Q: What does PET-OMat-S (machine-learned potential) give for Sn4Ti6Y in R-3m, rhombohedral?
A: The bulk modulus B0 is 95 GPa.

Q: What does DFT (PBEsol) give for Al5PtRh4 in P4/mmm, tetragonal?
A: The bulk modulus B0 is 210 GPa.

Task: estimate the DFT (PBEsol) result for Y2Ag2Te3S in Cm.
Answer: bulk modulus B0 51 GPa

Q: What does PET-OMat-S (machine-learned potential) give for Ni2Ti2ZrHf3 in I4mm, tetragonal?
A: The bulk modulus B0 is 118 GPa.

Q: What does DFT (r2SCAN) give for LaY2Ga6 in R-3m?
A: The bulk modulus B0 is 79 GPa.

Task: estimate the DFT (r2SCAN) result for Cr3Au5 in Cmmm (remark: not the ground state).
Answer: bulk modulus B0 123 GPa

Q: What does PET-OMat-S (machine-learned potential) give for CrHf2N3 in I4/mmm, tetragonal?
A: The bulk modulus B0 is 238 GPa.

Q: What does DFT (r2SCAN) give for Ti3PdPt2In3 in P-6?
A: The bulk modulus B0 is 141 GPa.

Task: estimate the DFT (r2SCAN) result for Nb2CoIrPb2 in P-4m2.
Answer: bulk modulus B0 162 GPa

Task: estimate the PET-OMat-S (machine-learned potential) result for Y6La2Ge3Se5 in R-3m, rhombohedral.
Answer: bulk modulus B0 65 GPa

Q: What does rVV10 give for SbAt3 in R-3, rhombohedral?
A: The bulk modulus B0 is 17 GPa.

Task: estimate the DFT (r2SCAN) result for Zn11Ca3 in Immm, orthorhombic.
Answer: bulk modulus B0 63 GPa